Task: estimate the r2SCAN result for MgHgS2 (space group P-4m2) (-3% uniaxial strain along [100]).
Answer: ΔE vs. the undeformed cell 3.592 meV per atom and uniaxial stress (tension positive) -1.563 GPa

Q: What does PBEsol+U give for MgZnS2 (space group P3m1) (+3% uniaxial strain along [1-100], other dimensions held)?
A: The ΔE vs. the undeformed cell is 5.298 meV per atom and the uniaxial stress (tension positive) is 2.884 GPa.